When Fe3GaB4(111) surface (space group No. 47) is calculated with r²SCAN, the surface formation energy is 1.4 J m-2.